When the (11-20) surface of PbGe (space group R-3m) (6.9 Å film) is calculated with GGA-PBE, the vacuum work function is 3.95 eV.